DFT results

O1-NiO2 (space group P-3m1), Bi on Ni's site by the study of a defect (r2SCAN+rVV10, along one configuration coordinate) => width of the defect's emission band at half its height, at 300 K 0.35 eV, defect's Huang-Rhys factor 4.6
ordered Mg0.25Cd0.75Te (space group P-43m), Te-site Sb by the study of a defect (r2SCAN+rVV10, along one configuration coordinate) => width of the defect's emission band at half its height, at 300 K 0.33 eV, defect's Huang-Rhys factor 16.2